Calculated properties

Within DD-RSH-CAM, interstitial F in zinc-blende InSb (F-43m) (remark: a lower state may be missing; a charge may not be stable; a further charge may be stable; this method missed its lab check) is found to have a highest stable charge of 1 e and a lowest stable charge of -1 e.
Within HSE06, Cl on P's site in zinc-blende AlP (F-43m) is found to have a highest stable charge of 2 e and a lowest stable charge of 0.00 e.